With transition-state theory on r2SCAN+rVV10, we obtain for the reaction O-H* + MoO2Cl2 → O-MoO2Cl* + HCl at a full inhibitor layer of aniline (bound by aniline + OH* → C6H6N* + H2O; 2.7 per nm²) on amorphous MoO3 slab with a surface OH density of 4.1 per nm², modeling the native oxide on molybdenum (lateral cell area 1.46 nm², under 10 Pa of gas) (remark: not checked against measurements; from a constrained structure, not a true saddle; one patch of a glass that a learned potential made; with estimated vibrations) a lg(r_net / s⁻¹) per site, competing pathways excluded, T = 250 °C of -1.3, a lg(r_net / s⁻¹) per site, competing pathways excluded, T = 400 °C of -1.2 and a lg(r_net / s⁻¹) per site, competing pathways excluded, T = 550 °C of -1.1.